Crystal & Symmetry & Functional & V_MLIP (MLIP-relaxed geometry, not DFT-relaxed) [Å³ per atom] & Energy of formation ΔE_f from a machine-learned interatomic potential at the geometry optimized with that potential rather than DFT [eV/atom] & MLP-predicted formation energy with respect to competing phases for a structure relaxed by the MLP only, without DFT [meV per atom] \\
\hline
Ni6O17P4 & P-1 & a learned potential, on a structure that the potential relaxed and DFT didn't & 11.25 & -1.864 & 106 \\
LiSc2MoC2 & P63/mmc & a learned potential, on a structure that the potential relaxed and DFT didn't & 15.26 & -0.338 & 119 \\